DFT results

formula  system  theory  remark  core-level In 3d binding-energy shift (relative to its element's mean in the defect-free film) [eV]
a-InGaZnO₄  In atom (neighbours O at 2.13, 2.13, 2.14 and 2.16 Å; H at 1.78 Å; nearest metal Zn at 2.99 Å; 1.78 Å from the defect) at an O vacancy holding two H (charge 0; as two H on metals; the missing O was bonded to 1 In, 1 Ga and 1 Zn; nearest metals Ga at 1.9 Å, Zn at 2.3 Å, In at 2.5 Å, Ga at 2.8 Å and Ga at 3.1 Å)  LAK ΔSCF on r²SCAN geometries  not checked against measurements; a learned potential made the glass; includes a lasting rearrangement of the glass  0.24